Crystal & Symmetry & Case & Theory & Remark & Maximum zone-center phonon frequency (no LO-TO splitting) [cm⁻¹] \\
\hline
tetragonal LaAgOSe & P4/nmm, tetragonal & +1% [001] uniaxial strain & vdW-DF2 & without LO-TO splitting & 406 \\